Task: estimate the PET-OMat-S (machine-learned potential) result for Li2InGaTe4 in I-4.
Answer: shear modulus (Hill average) 12.13 GPa, Young's modulus (Hill average) 31.28 GPa, elastic constant C11 34.72 GPa, elastic constant C12 18.20 GPa, elastic constant C13 20.00 GPa and elastic constant C33 37.11 GPa

Task: estimate the PET-OMat-S (machine-learned potential) result for Sc3FeRh2 in P4/mmm.
Answer: shear modulus (Hill average) 55.56 GPa, Young's modulus (Hill average) 145.1 GPa, elastic constant C11 221.8 GPa, elastic constant C12 72.69 GPa, elastic constant C13 76.29 GPa and elastic constant C33 224.4 GPa

Q: What does PET-OMat-S (machine-learned potential) give for PdIn2 in I4/mcm?
A: The shear modulus (Hill average) is 15.97 GPa, the Young's modulus (Hill average) is 44.63 GPa, the elastic constant C11 is 91.41 GPa, the elastic constant C12 is 72.15 GPa, the elastic constant C13 is 58.54 GPa and the elastic constant C33 is 93.74 GPa.

Task: estimate the PET-OMat-S (machine-learned potential) result for trigonal In₃B₃As₄Sb₂ in No. 156.
Answer: shear modulus (Hill average) 22.43 GPa, Young's modulus (Hill average) 59.84 GPa, elastic constant C11 76.64 GPa, elastic constant C12 34.92 GPa, elastic constant C13 58.34 GPa and elastic constant C33 123.5 GPa

Q: What does CAM-B3LYP give for LaFeF6 in Fm-3m?
A: The shear modulus (Hill average) is 30.24 GPa, the Young's modulus (Hill average) is 80.77 GPa, the elastic constant C11 is 202.7 GPa, the elastic constant C12 is 21.19 GPa, the elastic constant C44 is 11.31 GPa and the largest spin moment on one atom is 4.290 μB.

Task: estimate the PET-OMat-S (machine-learned potential) result for SrGaAlSe4 in P4/nbm.
Answer: shear modulus (Hill average) 15.91 GPa, Young's modulus (Hill average) 39.65 GPa, elastic constant C11 39.69 GPa, elastic constant C12 16.77 GPa, elastic constant C13 12.07 GPa and elastic constant C33 80.27 GPa

Q: What does rigid-ion Morse (force field) give for hexagonal SrSi₄O₉ in No. 188?
A: The shear modulus (Hill average) is 26.89 GPa, the Young's modulus (Hill average) is 75.09 GPa, the elastic constant C11 is 185.0 GPa, the elastic constant C12 is 60.59 GPa, the elastic constant C13 is 83.37 GPa and the elastic constant C33 is 292.6 GPa.

Q: What does MACE-MPA-0 (machine-learned potential) give for orthorhombic Ta₃PtN in No. 47?
A: The shear modulus (Hill average) is 71.01 GPa, the Young's modulus (Hill average) is 193.9 GPa, the Poisson's ratio (Hill average) is 0.365, the longitudinal speed of sound in a polycrystal is 4.460 km/s, the transverse speed of sound in a polycrystal is 2.055 km/s and the elastic Debye temperature is 280.4 K.

Task: estimate the optPBE-vdW result for monoclinic Na₂YScSe₂S₂ in No. 10.
Answer: shear modulus (Hill average) 30.72 GPa, Young's modulus (Hill average) 75.36 GPa, highest zone-centre vibration of the computed cell 274.9 cm⁻¹, energy of mixing from Na2YScSe4 and Na2YScS4 in the P2/m structure 4.982 meV/atom, Poisson's ratio (Hill average) 0.227 and longitudinal speed of sound in a polycrystal 4.916 km/s

Task: estimate the PET-OMat-S+D3(BJ) (machine-learned potential) result for trigonal Ba₃Se₂Te in No. 164.
Answer: shear modulus (Hill average) 20.10 GPa, Young's modulus (Hill average) 50.73 GPa, elastic constant C11 60.51 GPa, elastic constant C12 19.10 GPa, elastic constant C13 26.89 GPa and elastic constant C33 52.82 GPa

Q: What does SevenNet-0 (machine-learned potential) give for rhombohedral Zn₂Al₃InO₈ in No. 166?
A: The shear modulus (Hill average) is 75.90 GPa, the Young's modulus (Hill average) is 197.9 GPa, the highest zone-centre vibration of the computed cell is 665.6 cm⁻¹, the energy of mixing from ZnAl2O4 and ZnIn2O4 in the Fd-3m structure is 52.16 meV/atom, the Poisson's ratio (Hill average) is 0.304 and the longitudinal speed of sound in a polycrystal is 7.286 km/s.

Q: What does PET-OMAD-S (machine-learned potential) give for CsLiTeBr5Cl in P1?
A: The shear modulus (Hill average) is 4.44 GPa, the Young's modulus (Hill average) is 11.76 GPa, the highest zone-centre vibration of the computed cell is 273.5 cm⁻¹, the energy of mixing from CsLiTeCl6 and CsLiTeBr6 in the P312 structure is -1.096 meV/atom, the Poisson's ratio (Hill average) is 0.325 and the longitudinal speed of sound in a polycrystal is 2.201 km/s.

Q: What does PET-OMAD-S+D3(BJ) (machine-learned potential) give for monoclinic BiSeI in No. 12?
A: The shear modulus (Hill average) is 15.58 GPa, the Young's modulus (Hill average) is 40.25 GPa and the Poisson's ratio (Hill average) is 0.292.

Task: estimate the PET-OMat-S (machine-learned potential) result for hexagonal YCu₃B₂ in No. 191.
Answer: shear modulus (Hill average) 74.64 GPa, Young's modulus (Hill average) 190.8 GPa, elastic constant C11 243.9 GPa, elastic constant C12 75.91 GPa, elastic constant C13 105.0 GPa and elastic constant C33 231.6 GPa

Q: What does DFT-r2SCAN give for monoclinic PbCd₃Se₂Te₂ in No. 8?
A: The shear modulus (Hill average) is 24.77 GPa, the Young's modulus (Hill average) is 64.70 GPa, the Poisson's ratio (Hill average) is 0.306, the longitudinal speed of sound in a polycrystal is 3.469 km/s, the transverse speed of sound in a polycrystal is 1.834 km/s and the elastic Debye temperature is 203.5 K.

Task: estimate the EAM (force field) result for monoclinic Co₂NiPt₃Cu₆ in No. 12.
Answer: shear modulus (Hill average) 48.69 GPa, Young's modulus (Hill average) 132.3 GPa, highest zone-centre vibration of the computed cell 283.1 cm⁻¹, energy of mixing from CoPtCu2 and NiPtCu2 in the R-3m structure 0.114 meV/atom, Poisson's ratio (Hill average) 0.359 and longitudinal speed of sound in a polycrystal 4.119 km/s